LDA run on WReAl2Ge2 in P4mm, (110) surface finished: γ_surf = 2.2 J/m²